r2SCAN meta-GGA predicts that barium cerium niobate [No. 12] has a V/N of 15.9 Å3/atom.
r2SCAN meta-GGA predicts that BaCuMn3P3 [No. 65] has a net magnetization of 0.00 Bohr magnetons per atom.